Simulation summary

a-In6Se94 by r2SCAN with HSE06's shift (remark: a learned potential made the glass) -> RI at 1550 nm 2.662
a-Ge29Sn8Se42S21 by r2SCAN with HSE06's shift (remark: a learned potential made the glass) -> RI at 1550 nm 2.498
amorphous Ge47Te29Se15S9 by r2SCAN with HSE06's shift (remark: a learned potential made the glass) -> RI at 1550 nm 4.123
a-Ge22Se47Te31 by r2SCAN with HSE06's shift (remark: a learned potential made the glass) -> RI at 1550 nm 3.056